Calculated properties

crystal, symmetry, case, functional, AMSET-predicted Seebeck coefficient α at 900 K for 10¹⁹ cm⁻³ electron doping [uV/K], "(S²σ)_max (n-type, T = 900 K, AMSET) [μW/(cm K²)]", maximum n-type power factor along the best axis at 900 K (AMSET) [μW/(cm K²)], "ratio of the maximum n-type power factor along the best axis to the worst-axis power factor at the same carrier concentration (AMSET, 900 K)", peak n-type ZT at 900 K with an assumed lattice thermal conductivity
ordered inverse spinel In2MgO4, P4122, "temperature: 900, bands: hse06, carriers: electrons, doping: 19", "AMSET without the carriers' screening of phonons (r2SCAN's bands fitted to HSE06's, with spin-orbit coupling)", -259, 2.8, 2.8, 1.0, 0.20